1. AuAg4In3 in P-6m2: r2SCAN (remark: doubtful) electronic DOS in a window of about ±0.2 eV centered on the Fermi energy 0.335 states/eV per atom
2. Pt3Zn3Ge2 in Pm: PBEsol electronic DOS in a window of about ±0.2 eV centered on the Fermi energy 0.321 states/eV per atom
3. Pd5NiGe3 in Amm2, +2.4% uniaxial strain along [010]: PBEsol electronic DOS in a window of about ±0.2 eV centered on the Fermi energy 0.237 states/eV per atom, strain energy per atom 2.709 meV per atom, σ (uniaxial, tension positive) 2.015 GPa
4. lanthanum tritelluride in Cmcm, uniaxially strained by -1% along [010]: LDA electronic DOS in a window of about ±0.2 eV centered on the Fermi energy 0.276 states/eV per atom, strain energy per atom 0.496 meV per atom, σ (uniaxial, tension positive) -0.521 GPa
5. ZrTaC2 in R-3m: revPBE electronic DOS in a window of about ±0.2 eV centered on the Fermi energy 0.280 states/eV per atom, mean carrier speed at the Fermi energy 7.303 10⁵ m/s
6. ZrHf3Si4 in Pm, (001)-plane biaxial strain: -2.4%: PBE electronic DOS in a window of about ±0.2 eV centered on the Fermi energy 0.243 states/eV per atom, strain energy per atom 18.14 meV per atom, mean in-plane stress σ∥ (positive = tensile) -7.065 GPa
7. AgGa in Pm-3m, lattice fixed to that of IrGa: vdW-DF-cx electronic DOS in a window of about ±0.2 eV centered on the Fermi energy 0.321 states/eV per atom, mean carrier speed at the Fermi energy 10.66 10⁵ m/s
8. Nb2Co3Ag in R-3m: PBE electronic DOS in a window of about ±0.2 eV centered on the Fermi energy 1.559 states/eV per atom, near-EF spin polarization -19.44 %, highest spin magnetic moment among all atomic sites 1.316 μ_B